compound; symmetry; system; theory; dissolution energy of silver [eV]; Ag dissolution enthalpy under solute-saturated conditions [eV]; misfit volume of Ag [Å³]
tetragonal HfZrC₂ (hafnium zirconium carbide); No. 123; isolated Ag solute atom; DFT-r2SCAN; 3.72; 3.72; 16.1